DFT results

Calculations on a •C≡Si_3 centre near the polar-face 4H-SiC/SiO2 interface (0.8 Å into the 4H-SiC from interface 2, the C face, (000-1), of 4H-SiC against SiO2, total charge 0, reaction: C-H + HF → C-F + H2) with RPBE + transition-state theory with a kT/h prefactor (remark: one path at one site in one model; an end point may not be fully relaxed; not checked against measurements) yield a log10 of the ZPE-corrected forward rate constant in s⁻¹ at 125 °C of -49.8, a log10 of the ZPE-corrected forward rate constant in s⁻¹ at 400 °C of -23.9, a log10 of the backward rate constant in s⁻¹, including ZPE correction, at 125 °C of -25.6 and a log10 of the backward rate constant in s⁻¹, including ZPE correction, at 400 °C of -9.6.

With PBEsol (partly with r2SCAN force constants) + T-matrix and Boltzmann transport, we obtain for F on C's site in 3C-SiC (space group F-43m) (charge +2, 1 unpaired electron, no free-carrier scattering) (remark: the same calculation in r2SCAN missed its lab check on dopants that give free carriers; the defect's scattering is probably a little low; leaves out scattering by the defect's spin or reorientation; may not be converged in the phonon mesh; from a small supercell, whose images affect the defect strongly; rough, as an atom is too loosely held to be harmonic) a κ_ph (T = 300 K, n_def = 1 × 10¹⁷ cm⁻³) of 481 W/mK, a 300 K lattice thermal conductivity at a defect density of 1E18 cm-3 of 466 W/mK, a κ_lat(300 K) at a defect concentration of 1×10¹⁹ cm⁻³ of 383 W/mK and a κ_ph (T = 300 K, N_def = 1 × 10²⁰ cm⁻³) of 184 W/mK.

With r2SCAN+rVV10, we obtain for polar Pca2₁ HfO2 containing In on 6.25% of cation sites together with compensating O-site vacancies on 1.56% of O sites (Hf30In2O63 SQS (one configuration), (111) film strained biaxially by 0%, collective polarization reversal with role reversal of polar and spacer layers) (remark: another path to the same state is lower) a volume per cation site at the transition state of 34.80 Å3 and a calculated VBM–CBM gap (at the transition state) of 3.91 eV.

With LDA on PBEsol geometries, we obtain for randomly distributed Ar_Ru substitutional defects in ruthenium aluminide (RuAl) (space group #221) (6.1 defects per 100 lattice sites, i.e. 12% of the Ru sublattice) (remark: many defects may have changed form on relaxing) a density of states at the Fermi level of 0.62 states/(eV atom).

Calculations on CoFe (space group Pm-3m) (in tension along [100], other stresses relaxed) with r²SCAN yield a true tensile stress σ at ε = 1% of 2.18 GPa, a true tensile stress σ at ε = 2.5% of 4.97 GPa, a true tensile stress σ at ε = 5% of 9.42 GPa, a true tensile stress σ at ε = 7.5% of 13.2 GPa, a true tensile stress σ at ε = 10% of 16.1 GPa and a true tensile stress σ at ε = 12.5% of 19.0 GPa.

With r2SCAN+rVV10, we obtain for the band of the antisymmetric Ru-C stretch of CH bonded to two C and Ru (2 modes per cell) at the reacting site after the step O-H* + RuCp2 → O-Ru(C5H5)* + CpH on hydroxylated α-Al2O3(0001) (15.3 bridging OH/nm²) (1.4 nm² per periodic cell) (remark: such values missed their lab check in r2SCAN+rVV10; the product may have lower forms; less sure, as it couples to atoms that were held) a harmonic vibrational frequency of the band's lowest mode of 448 cm^-1 and a maximum harmonic wavenumber among the band's modes of 467 cm^-1.

Calculations on a single boron atom on the (100) face of silver with r2SCAN+rVV10 (remark: this method missed its lab check on barriers; the saddle lies beneath the surface) yield an E_d (hopping, easiest direction) of 1.021 eV.

With DD-PBE0 + transition-state theory with r2SCAN prefactors, we obtain for H interstitial defect in a low-density amorphous InGaZnO4 network (4.75 g cm⁻³) (independent structural model 4 with 168 atoms) (remark: a learned potential made the glass; the activation energy is too high, to judge by measurements) an activation energy E_a for diffusion of the defect with charge +1 between 100 and 400 °C of 1.09 eV and a log10 D_0 (cm²/s), q = +1, 100–400 °C of -1.7.

With LAK on r2SCAN geometries, we obtain for an O atom (bonded to 3 In and 1 Ga; to 4 In and 1 Ga without the defect; 3.05 Å from the defect) at interstitial H (charge +1; as a hydroxyl; nearest metals Zn at 2.3 Å, Ga at 2.5 Å, In at 2.6 Å, In at 3.4 Å and In at 3.4 Å) in amorphous 4:1:1 indium-gallium-zinc oxide (remark: such values missed their lab check; a learned potential made the glass; includes a lasting rearrangement of the glass) a ¹⁷O NMR quadrupolar coupling parameter C_Q of 2.51 MHz.

With rev-vdW-DF2, we obtain for dissociation of adsorbed SiHBr3 into SiBr3* and H* on Si-terminated Mo5Si3(110) (remark: the saddle is mainly another motion than the bond's breaking) a silicon-hydrogen distance in the activated complex (bond being broken) of 1.57 Å, an imaginary frequency of the transition state (magnitude, rigid slab) of 105 cm^-1, a net Bader charge of the adsorbate at the transition state of -0.13 e and a ZPE correction to the forward barrier of -0.02 eV.

Calculations on a lattice Te atom given an initial recoil energy in antimony telluride (Sb2Te3) (tetradymite structure, recoil atom with 6 Sb bonds, 140-atom supercell at 0 K, r2SCAN+rVV10 equilibrium lattice, kicked along [-0.35 1 -0.65 0.03], 36° off the nearest bond, line of flight 0.9 Å from the Te atom 4.2 Å ahead, one trajectory, recoil energy 10.9 eV) with r2SCAN molecular dynamics yield a displacement of the primary knock-on atom from its lattice site at 80.47 fs of 2.14 Å, a displacement of the primary knock-on atom from its lattice site at 115.93 fs of 2.24 Å, a displacement of the primary knock-on atom from its lattice site at 175.35 fs of 2.10 Å, a displacement of the primary knock-on atom from its lattice site at 265.35 fs of 1.59 Å, a displacement of the primary knock-on atom from its lattice site at 392.85 fs of 0.60 Å and a displacement of the primary knock-on atom from its lattice site at 587.85 fs of 0.34 Å.

With rev-vdW-DF2, we obtain for dissociation of adsorbed CH3CH2CH2N(CH3)CH3 into CH3CHCH2N(CH3)CH3* and H* on Al-terminated Ni2Al3(10-11) (remark: not checked against measurements) a ΔE_r (each adsorbed species calculated separately) of -0.67 eV.

Calculations on Si2Cl6 adsorbed on the bare (111) facet of Pt (molecular adsorbate, areal density 0.94 nm⁻²) with r2SCAN+rVV10 (remark: at best metastable, as a reacted form is lower in r2SCAN+rVV10) yield a Bader net charge on the adsorbed molecule or its fragments of 0.03 e and an adsorbate-induced work function change of -0.55 eV.

Calculations on wurtzite-structure GaN containing 16.7 at.% calcium and 8.33 at.% niobium relative to total cations (fully relaxed, one Ga36Ca8Nb4N48 SQS, uniform switching through the layered hexagonal (P6_3/mmc) structure) with r2SCAN+rVV10 yield an average anion displacement relative to the cations of 1.255 Å and a path-averaged dynamical charge of the anion of -3.04 e.

Calculations on a pair made of N on the O site and Mg on the Al site in rhombohedral lanthanum aluminate (charge-state-specific ground-state geometry) with r²SCAN (remark: one charge would lose its carrier to a band; not checked against measurements) yield a trap level E_t − E_v (3+/4+) of -0.32 eV.

With PBEsol on rescaled r2SCAN geometries, we obtain for Br bound to the Ta vacancy in tantalum carbide (TaC) (space group #225) (Br in a Ta vacancy surrounded by 5 Ta and 9 C, C host atoms displaced from ideal sites, vacancy creation included, Br supplied by HBr decomposition to H2, removed Ta to pure Ta) (remark: not checked against measurements) an E_sol (no ZPE) of 9.16 eV and a dissolution energy with r2SCAN zero-point correction of 9.18 eV.

With optB88-vdW//rev-vdW-DF2, we obtain for the dissociation of adsorbed Ru(CO)5 to adsorbed Ru(CO)4 and CO on the Ru(0001) surface with NH preadsorbed at a coverage of 7.5 nm⁻² (slab cell with a surface area of 1.59 nm²) (remark: the same calculation in rev-vdW-DF2 missed its lab check on clean surfaces' barriers; a ligand is bound by another atom than usual; an adsorbed state may be short-lived; it may split as it lands; the layer has a lower arrangement that the search missed) an E_TS − E_IS, with the adsorbed reactant as initial state of 0.04 eV.

Calculations on the band of the C-H stretch of CH bonded to two C and Ru (5 modes per cell) at the reacting site before the step O-H* + O-Ru(C5H5)* → (O)2Ru* + CpH (earlier: RuCp2 binds at O-H and loses Cp as CpH) on OH-terminated amorphous SiO2 (4.1 OH nm⁻²) (1.5 nm² per periodic cell) with r2SCAN+rVV10 (remark: such values missed their lab check in r2SCAN+rVV10; one small patch, and a learned potential made the glass) yield an intensity-weighted mean harmonic frequency of 3208 cm^-1, an anharmonic vibrational frequency in the Morse approximation of 3081 cm^-1 and a harmonic vibrational frequency upon H-to-D isotopic substitution of 2377 cm^-1.

With HSE06 on r2SCAN geometries, we obtain for the F-43m phase of AlSb with Cd-for-Al substitution at 6.25% of the Al positions (doping level 1.1×10²¹ cm⁻³) (periodic doping, neutral charge state, lattice vectors held at pristine r2SCAN+rVV10 values, SOC off) (remark: this method missed its lab check) a calculated Δ(E_C − E_V) of the pristine host with the same density p of jellium-compensated holes of 0.010 eV, a hole optical mass in the jellium-doped pure host at equal carrier density of 0.437 m₀ and an unscreened Drude plasma frequency of the pure host with equivalent jellium-compensated hole doping of 1.84 eV.

Calculations on the reaction 2 AlH3(N(CH3)3)(g) + 2 WOCl4(g) → W(s) + WO2Cl2(g) + 2 AlCl3(g) + 2 N(CH3)3(g) + 3 H2(g) with ωB97M(2) with measured sublimation enthalpies (remark: the same calculation in ωB97M-V missed its lab check) yield a change in enthalpy on reaction, ΔH, at 298 K of -4.70 eV.

Calculations on Pd on Zr's site in monoclinic ZrO2 (space group P21/c) (charge -1, spin 1/2, about C1 symmetry, nucleus: O with 3 Zr at 2.15 to 2.36 Å and 1 Pd at 2.19 Å, 2.19 Å from the atom with the most spin) with r2SCAN on HSE06 geometries yield a nuclear quadrupole coupling constant of ¹⁷O of -3.39 MHz and a site spin magnetisation (Voronoi-cell integration) of 0.011 electrons.

Calculations on the wet-etch step in which H3PO4 in water breaks the Al-N bond of the AlN cluster model Al(NH2)2(NH3)-NHAl(NH2)2(NH3) (3 added explicit waters, c(etchant) = 1 mol/L, via initial addition of the new group to the metal) with ωB97M-V/C-PCM//B3LYP-D4 (remark: this method missed its lab check; includes the metal's uptake of water; the metal may hold too few waters; forms with a further bridge, which can be much lower, were left out) yield a ΔG(separated reactants → reactant complex) at 25 °C of -292.5 kJ/mol, a ΔG of TS1 for Al-O bond formation at 25 °C with respect to the separate reactants of -284.0 kJ/mol, a Gibbs free energy of the intermediate (bond intact, new non-water ligand on the metal) relative to the separated reactants at 25 °C of -332.0 kJ/mol, a Gibbs energy of the Al–N cleavage transition state (TS2) at 25 °C measured from the reactants at infinite separation of -284.7 kJ/mol and a G(product complex) − G(separated reactants) at 25 °C of -375.2 kJ/mol.

With r2SCAN+rVV10, we obtain for CoCp(CO)2 adsorbed on bare Pd(111) (molecular adsorbate, areal density 0.95 nm⁻²) a substrate deformation energy E_def,sub of 0.09 eV, a deformation energy of the adsorbate of 1.54 eV, an adsorbate-surface interaction energy E_int at the adsorbed geometry of -4.60 eV and a non-local van der Waals contribution to the adsorption energy of -0.81 eV.

With transition-state theory with Eckart tunneling on ωB97M-V//ωB97X-D3(BJ), we obtain for the gas-phase protolysis TaH2(CH3O)Cp2 + CH3OH → TaH(CH3O)2Cp2 + H2 (remark: this method missed its lab check on rates; part of the path wasn't followed, so the barrier may be higher) a base-10 logarithm of the limiting high-pressure rate constant k_∞ in cm³ molecule⁻¹ s⁻¹ at 100 °C of -26.5, a base-10 logarithm of the limiting high-pressure rate constant k_∞ in cm³ molecule⁻¹ s⁻¹ at 200 °C of -24.0, a base-10 logarithm of the limiting high-pressure rate constant k_∞ in cm³ molecule⁻¹ s⁻¹ at 300 °C of -22.3 and a base-10 logarithm of the limiting high-pressure rate constant k_∞ in cm³ molecule⁻¹ s⁻¹ at 400 °C of -21.0.

With RPBE//rev-vdW-DF2, we obtain for the surface step Cu(acac)2* → Cu(acac)* + acac* on a θ-CuAl2(001) slab with Al termination carrying 1.6 preadsorbed CH3CH(CH2)CH3 per nm² (1.83 nm² cell, acac: acetylacetonate) (remark: the surface itself rearranges; counts from the reactant's rearranged layer; the clean surface's value is doubtful; it binds differently on the clean surface) a transition-state destabilisation relative to the clean surface, both energies referenced to the gas (positive = less stable) of -0.09 eV.

Calculations on Ni on the Si site in zinc-blende Si0.5Ge0.5 (an ordered alloy, charge -2, spin 1, about C3v symmetry, nucleus: Ge with 4 Si at 2.40 to 2.41 Å, 6.05 Å from the atom with the most spin, mean of 6 alike) with HSE06 (remark: the isotropic part lacks core polarization) yield an a_iso(⁷³Ge) of -4.65 MHz and a ⁷³Ge anisotropic hf coupling A_aniso (A∥ = A_iso + 2A_aniso) of -0.47 MHz.

Calculations on Sn on Hf's site next to W on Hf's site in monoclinic HfO2 (space group P21/c) (charge -2, spin 1, about C1 symmetry, nucleus: O with 3 Hf at 2.15 to 2.21 Å and 1 W at 2.16 Å, 2.16 Å from the atom with the most spin) with DD-PBE0 on HSE06 geometries yield a ¹⁷O hyperfine coupling (A_xx + A_yy + A_zz)/3 of -0.94 MHz, a ¹⁷O dipolar hyperfine coupling T (A∥ = a_iso + 2T) of -2.01 MHz, a nuclear quadrupole coupling constant of ¹⁷O of -1.58 MHz and a site spin magnetisation (Voronoi-cell integration) of 0.062 electrons.

Calculations on the aqueous oxidation of the Si-Si bond of SiH2(SiH3)-SiH3 (a cluster model of silicon) by HO2⁻ (2 further explicit waters, etchant at 1 mol/L, multistep oxidation) with r2SCAN-D4/SMD//B3LYP-D4 (remark: this method missed its lab check) yield a ΔG(separated reactants → reactant complex) at 25 °C of 30.0 kJ/mol, a relative Gibbs energy of the intermediate (bond unbroken, 25 °C, separated reactants = 0) of 20.0 kJ/mol, a second transition-state free energy at 25 °C for silicon–oxygen bond formation with hydrogen transfer and cleavage of the Si–Si and O–O bonds, referenced to infinitely separated reactants of 20.5 kJ/mol and a G(product complex) − G(separated reactants) at 25 °C of -484.8 kJ/mol.

Calculations on interstitial H near the interface of SiO2 on relaxed Si0.25Ge0.75(001) (8.6 Å inside Si0.25Ge0.75 from interface 1, neighbours 1 Ge + 1 Si (charge +1) and 1 Si (charge -1)) with r²SCAN (remark: one site in one model; shallow levels aren't counted) yield an equilibrium trap charge state with the Fermi level at E_v of Si0.25Ge0.75 of 1 e and a stable charge q at the Si0.25Ge0.75 conduction-band edge Fermi level position of -1 e.

With HSE06 ΔSCF, we obtain for an O atom (bonded to 3 Al at 1.73 to 1.86 Å; 3.0 Å from the defect's centre; 2.9 Å into the amorphous Al2O3 from the interface at the Ga face (0001) of GaN) at an O vacancy with added H (charge +1; 0.7 Å into the amorphous Al2O3 from the interface at the Ga face (0001) of GaN) in a stack of Al2O3-covered GaN(0001) (remark: atoms' shifts narrowly missed their lab check; one small model of the interface; the glass has partly ordered) an O 1s core-level shift relative to the same atom in the defect-free structure of 0.59 eV.

With rev-vdW-DF2, we obtain for an ordered monolayer of the amine C12H27N (R-NH2 → RNH2*, R = dodecyl) on bare RuO2(110) (remark: this kind of calculation missed its lab check; r2SCAN+rVV10's magnetism here may be an artefact; at one density or more, not every molecule is bonded to the surface; at one density or more, without spin, though the layer may be magnetic) a packing density with the lowest energy per molecule among 2.55, 3.4 and 5.1 of 2.55 molecules/nm².

Calculations on the etch step *Al + *NH2 + HCl(g) → *Al-Cl + NH3(g) (HCl turning NH2 into NH3; once the site has reacted with 1 HCl) on AlN(10-10), with one NH2 on each top Al and one H on each top N (0.93 nm² cell) with r2SCAN+rVV10 yield a slab HOMO energy vs. vacuum before the reaction step of -5.57 eV and a position of the slab's lowest empty level prior to reaction, with the vacuum level set to zero of -1.67 eV.